{"formula": "ZrTa5Mo6", "sg": "Immm", "xc": "r2SCAN meta-GGA", "absorptive part of the interband relative permittivity at 0.5 eV": 62, "absorptive part of the interband relative permittivity at 0.75 eV": 37, "absorptive part of the interband relative permittivity at 1 eV": 31, "absorptive part of the interband relative permittivity at 1.25 eV": 30, "absorptive part of the interband relative permittivity at 1.5 eV": 14, "absorptive part of the interband relative permittivity at 2 eV": 15}
{"formula": "orthorhombic ErPdAs", "sg": "No. 62", "xc": "r2SCAN meta-GGA", "absorptive part of the interband relative permittivity at 0.5 eV": 7.2, "absorptive part of the interband relative permittivity at 0.75 eV": 5.5, "absorptive part of the interband relative permittivity at 1 eV": 13, "absorptive part of the interband relative permittivity at 1.25 eV": 12, "absorptive part of the interband relative permittivity at 1.5 eV": 12, "absorptive part of the interband relative permittivity at 2 eV": 18}
{"formula": "hexagonal ScNi6Sn6", "sg": "No. 191", "xc": "r2SCAN meta-GGA", "absorptive part of the interband relative permittivity at 0.5 eV": 73, "absorptive part of the interband relative permittivity at 0.75 eV": 31, "absorptive part of the interband relative permittivity at 1 eV": 26, "absorptive part of the interband relative permittivity at 1.25 eV": 25, "absorptive part of the interband relative permittivity at 1.5 eV": 25, "absorptive part of the interband relative permittivity at 2 eV": 22}
{"formula": "orthorhombic Mg5AgGa2", "sg": "No. 55", "xc": "r2SCAN meta-GGA", "absorptive part of the interband relative permittivity at 0.5 eV": 148, "absorptive part of the interband relative permittivity at 0.75 eV": 70, "absorptive part of the interband relative permittivity at 1 eV": 58, "absorptive part of the interband relative permittivity at 1.25 eV": 47, "absorptive part of the interband relative permittivity at 1.5 eV": 35, "absorptive part of the interband relative permittivity at 2 eV": 22}
{"formula": "orthorhombic ZrMnAl", "sg": "No. 74", "xc": "r2SCAN meta-GGA", "absorptive part of the interband relative permittivity at 3 eV": 13, "absorptive part of the interband relative permittivity at 5 eV": 7.7}
{"formula": "orthorhombic Zr4Al11Ge", "sg": "No. 47", "xc": "r2SCAN meta-GGA", "absorptive part of the interband relative permittivity at 3 eV": 20, "absorptive part of the interband relative permittivity at 5 eV": 13}
{"formula": "hexagonal Ti6RhAs2", "sg": "No. 189", "xc": "r2SCAN meta-GGA", "absorptive part of the interband relative permittivity at 3 eV": 17, "absorptive part of the interband relative permittivity at 5 eV": 8.8}
{"formula": "tetragonal Sr2IrPtN", "sg": "No. 123", "xc": "r2SCAN meta-GGA", "absorptive part of the interband relative permittivity at 0.5 eV": 15, "absorptive part of the interband relative permittivity at 0.75 eV": 22, "absorptive part of the interband relative permittivity at 1 eV": 22, "absorptive part of the interband relative permittivity at 1.25 eV": 21, "absorptive part of the interband relative permittivity at 1.5 eV": 16, "absorptive part of the interband relative permittivity at 2 eV": 12}
{"formula": "orthorhombic La2RhGe3", "sg": "No. 25", "xc": "r2SCAN meta-GGA", "absorptive part of the interband relative permittivity at 3 eV": 12, "absorptive part of the interband relative permittivity at 5 eV": 9.9}
{"formula": "trigonal BiGaAsO6", "sg": "No. 163", "xc": "r2SCAN meta-GGA", "absorptive part of the interband relative permittivity at 0.5 eV": 0.07, "absorptive part of the interband relative permittivity at 0.75 eV": 0.03, "absorptive part of the interband relative permittivity at 1 eV": 0.25, "absorptive part of the interband relative permittivity at 1.25 eV": 1.7, "absorptive part of the interband relative permittivity at 1.5 eV": 2.9, "absorptive part of the interband relative permittivity at 2 eV": 2.9}
{"formula": "Sc2Ni3B6", "sg": "Cmmm", "xc": "r2SCAN meta-GGA", "absorptive part of the interband relative permittivity at 0.5 eV": 51, "absorptive part of the interband relative permittivity at 0.75 eV": 39, "absorptive part of the interband relative permittivity at 1 eV": 34, "absorptive part of the interband relative permittivity at 1.25 eV": 35, "absorptive part of the interband relative permittivity at 1.5 eV": 30, "absorptive part of the interband relative permittivity at 2 eV": 18}
{"formula": "Ca3Tl", "sg": "Fm-3m", "xc": "r2SCAN meta-GGA", "absorptive part of the interband relative permittivity at 0.5 eV": 26, "absorptive part of the interband relative permittivity at 0.75 eV": 19, "absorptive part of the interband relative permittivity at 1 eV": 39, "absorptive part of the interband relative permittivity at 1.25 eV": 38, "absorptive part of the interband relative permittivity at 1.5 eV": 29, "absorptive part of the interband relative permittivity at 2 eV": 17}
{"formula": "monoclinic RhAu2Zn8", "sg": "No. 12", "xc": "r2SCAN meta-GGA", "absorptive part of the interband relative permittivity at 3 eV": 12, "absorptive part of the interband relative permittivity at 5 eV": 5.1}
{"formula": "Y3PdAu2", "sg": "P4/mmm", "xc": "r2SCAN meta-GGA", "absorptive part of the interband relative permittivity at 0.5 eV": 63, "absorptive part of the interband relative permittivity at 0.75 eV": 29, "absorptive part of the interband relative permittivity at 1 eV": 21, "absorptive part of the interband relative permittivity at 1.25 eV": 12, "absorptive part of the interband relative permittivity at 1.5 eV": 6.9, "absorptive part of the interband relative permittivity at 2 eV": 4.2}
{"formula": "cubic Pd2CuAs", "sg": "No. 225", "xc": "r2SCAN meta-GGA", "absorptive part of the interband relative permittivity at 3 eV": 12, "absorptive part of the interband relative permittivity at 5 eV": 5.8}
{"formula": "monoclinic Bi3AsSe2", "sg": "No. 15", "xc": "r²SCAN+rVV10", "absorptive part of the interband relative permittivity at 0.5 eV": 106, "absorptive part of the interband relative permittivity at 0.75 eV": 50, "absorptive part of the interband relative permittivity at 1 eV": 24, "absorptive part of the interband relative permittivity at 1.25 eV": 14, "absorptive part of the interband relative permittivity at 1.5 eV": 24, "absorptive part of the interband relative permittivity at 2 eV": 39}